Computed values

Within HSE06 ΔSCF on r²SCAN+rVV10 geometries, an O atom (in C3H9O4Si; bonded to C and Si; accepting an H bond from O) of the adsorbed product of the step O-SiHMe(OEt)* + O3 → O-SiH(OEt)(OOOMe)* (earlier: SiHMe(OEt)2 binds at O-H and loses OEt as EtOH) on silanol-terminated SiO2 (α-cristobalite, (101) face) with 4.9 single ≡Si–OH sites per nm² (surface coverage 0.61 nm⁻²) (remark: its lab check passed, but had no case like this; the product may have lower forms) is found to have a core-level O 1s binding energy (from the vacuum level of the adsorbate-free surface, calibrated to one measured line) of 538.14 eV and a core-level O 1s binding-energy shift (relative to the substrate's own line) of 0.19 eV.

Within G0W0@ωB97X-D3(BJ)//ωB97X-D3(BJ), gaseous BeF (name: beryllium monofluoride) (remark: not checked against measurements) is found to have a binding energy of occupied level 1 (counted from the highest, with levels of like energy grouped) of 9.1 eV, a binding energy of occupied level 2 (counted from the highest, with levels of like energy grouped) of 15.5 eV, a binding energy of occupied level 3 (counted from the highest, with levels of like energy grouped) of 17.1 eV and a binding energy of occupied level 4 (counted from the highest, with levels of like energy grouped) of 36.6 eV.

A Si dangling bond (backed by three Si, a centre of the Pb family) near the interface of interface model 2 of SiO2 on Si(001) (1.1 Å into the Si from interface 1, total charge 0, reaction: Si-H → bare Si + H in a nearby bond) was studied in HSE06 + transition-state theory with a kT/h prefactor (remark: one path at one site in one model; this method missed its lab check), where its log10 of the zero-point-corrected forward rate per second (at 125 °C) equals -20.1, its log10 of the zero-point-corrected forward rate per second (at 400 °C) equals -6.4, its log10 of the zero-point-corrected reverse rate per second (at 125 °C) equals 4.9 and its log10 of the zero-point-corrected reverse rate per second (at 400 °C) equals 8.4.

lone lead adatom on suspended monolayer 1H-TaS2 with one oxygen dopant replacing an S atom of the upper face was studied in RPBE on rev-vdW-DF2 geometries (remark: not checked against measurements), where its barrier to pass through the sheet from where it lands (from above) equals 5.15 eV and its barrier to pass through the sheet from where it lands (from below) equals 5.20 eV.

N_O-F complex near the a-SiO2/a-InGaZnO4 interface (z = 6.5 Å into amorphous InGaZnO4, with z = 0 at interface 1) was studied in HISS (remark: one site in one model; a metastable level in HSE06; the glass itself may hold the carrier; includes a wider rearrangement of the stack; its depth differs with its charge; the same calculation in HSE06 missed its lab check), where its transition level above valence band of amorphous InGaZnO4 (+1/0) equals 3.33 eV and its transition level above valence band of amorphous InGaZnO4 (0/-1) equals 2.90 eV.

An Al-for-Ge substitution adjacent to an Al-for-Ge substitution in α-quartz GeO2 (ground-state configuration in each charge state) was studied in DD-r²SCAN (remark: the supercell may bias an open shell's anisotropy; not checked against measurements), where its slope of the formation energy with tensile biaxial strain in the (001) plane (charge -1, Fermi level at the valence band top) equals -44 meV/%, its slope of the formation energy with tensile strain under uniaxial stress along [100] (charge -1, Fermi level at the valence band top, minimum over orientations) equals -25 meV/% and its slope of the formation energy with tensile strain under uniaxial stress along [100] (charge -1, Fermi level at the valence band top, maximum over orientations) equals -8 meV/%.

O-site vacancy in 3:1 In:Ga amorphous oxide (cation atomic ratio) (N = 180 atoms, sample 3) was studied in r²SCAN + transition-state theory (remark: a learned potential made the glass; not checked against measurements), where its log10 of the defect's diffusivity in cm²/s (at 100 °C, Fermi level at the conduction band minimum, with trapping at charge 0) equals -18.7.

A H interstitial defect adjacent to a Zr-for-Y substitution in cubic Y2O3 (charge -1, C1 symmetry, local vibrational mode: the 2nd highest of 3) was studied in r2SCAN, where its harmonic wavenumber equals 1116 cm-1 and its harmonic wavenumber (D in place of the defect's H) equals 802 cm-1.

Within scalar-relativistic ωB97M-V, an isolated neutral Lu–Pb atom pair (lowest state found, E(AB) − E(A) − E(B)) (remark: not checked against measurements; lacks spin-orbit coupling, which matters here) is found to have an interaction energy (2 Å apart) of 5.009 eV, an interaction energy (2.2 Å apart) of 1.207 eV, an interaction energy (2.4 Å apart) of -0.587 eV and an interaction energy (2.6 Å apart) of -1.510 eV.

Within r²SCAN+rVV10//rev-vdW-DF2, scission of surface-bound CH2C into surface-bound CH2 and a carbon adatom on Ir(100) (remark: the same calculation in rev-vdW-DF2 missed its lab check) is found to have an activation barrier from the adsorbed reactant of 1.43 eV.

Within LDA, anatase-phase TiO2 with 1 Er substituted for Ti and 1 H inserted interstitially in a cell of 16 formula units (stress-free Pm cell, most stable ordering found, in the frame of the ideal anatase cell with a ≤ b) (remark: the same calculation in PBEsol on the r2SCAN+rVV10 structure missed its lab check) is found to have an optical permittivity along a of 6.43, an optical permittivity along b of 6.62 and an optical permittivity along c of 5.98.

Within PBEsol ΔSCF on r²SCAN+rVV10 geometries, a Ti atom (bonded to 4 F, and to Ru of the surface) of intact adsorbed TiF4 on adsorbate-free Ru (0001) facet (surface coverage 0.99 nm⁻²) (remark: its lab check passed, but had no case like this; its calibration, in a metal, may not carry over; less sure for a transition metal in a compound) is found to have a core-level Ti 2p3/2 binding energy (from the Fermi level, calibrated to one measured line) of 455.69 eV.